Simulation summary

According to r2SCAN+rVV10, Cd₂Zn₂Te₃Se [C2] has an E_f of -0.58 eV/atom. According to DFT (r2SCAN), Sc2GaF9 [P-3m1] has an E_f of -3.80 eV/atom.